Calculated properties

With r2SCAN+rVV10, we obtain for In2SSe2 monolayer, α-In2Se3 structure, sulfur-indium-selenium-indium-selenium from the bottom (the polar form is the one with its fourfold metal below, lowest form kept from a search in a 1×1 cell, on the polar form's lattice, space group P1) (remark: not checked against measurements; only roughly relaxed, and may have returned to the polar or another known form) an energy relative to the polar phase of -25.00 meV per 5-atom cell, a size of the electrostatic potential jump across it of 0.14 V and a vertical centre-to-centre distance between the highest and lowest atoms of 6.28 angstrom.